Q: What does EAM (force field) give for AgCu4NiPt2 (Pmm2)?
A: The cell volume per atom is 12.7 Å³ per atom.

Q: What does DFT-HSE06 give for vanadium at the Cr position in CrNbPt6 (P4/mmm) (1 in every 4 substituted) (remark: doubtful: it includes the strain energy of another functional's geometry)?
A: The substitution energy E_sub is -0.96 eV.